Hydrogen in an interstitial position complexed with a boron substitutional on aluminum in aluminum nitride (AlN) (charge 0, spin 1/2, about Cs symmetry, nucleus: N with 1 B at 1.60 Å and 3 Al at 1.92 to 1.93 Å, 1.6 Å from the atom with the most spin, mean of 2 alike) was studied in r2SCAN on HSE06 geometries (remark: this charge is never the stable one; in a test radical the isotropic part was over 25% off the all-electron value), where its ¹⁴N isotropic hyperfine coupling constant equals 11.8 MHz and its axial part b of the ¹⁴N hyperfine interaction (A∥ = a$_{iso}$ + 2b) equals 2.52 MHz.